Calculated properties

r2SCAN on HSE06 geometries run on diamond cubic Si (space group Fd-3m), C on Si's site next to a vacancy of Si, charge -1, spin 1/2, about Cs symmetry, nucleus: Si with 4 Si at 2.36 Å, 5.91 Å from the atom with the most spin, mean of 2 alike (remark: the isotropic part lacks core polarization) finished: isotropic ²⁹Si hyperfine parameter A_iso = -12.6 MHz, silicon-29 dipolar hyperfine coupling constant (A∥ − A_iso)/2 = -1.96 MHz
PBEsol on HSE06 geometries run on 4H-SiC (space group P63mc), interstitial Ti, 4H polytype, charge +1, spin 3/2, about C3v symmetry, nucleus: Si with 4 C at 1.88 to 1.89 Å, 3.68 Å from the atom with the most spin, mean of 3 alike (remark: the isotropic part lacks core polarization) finished: isotropic ²⁹Si hyperfine parameter A_iso = -4.38 MHz, silicon-29 dipolar hyperfine coupling constant (A∥ − A_iso)/2 = -0.39 MHz